Calculations on polar Pca2₁ Hf0.5Zr0.5O2 containing Al on 12.5% of cation sites together with compensating O-site vacancies on 3.12% of O sites (clamped to the polar phase's (001) plane at -2% biaxial strain, in its own lowest orientation, one quasi-random Hf14Zr14Al4O62 cell) with DFT-PBEsol (remark: not checked against measurements) yield an energy relative to the monoclinic film of 69.2 meV per formula unit.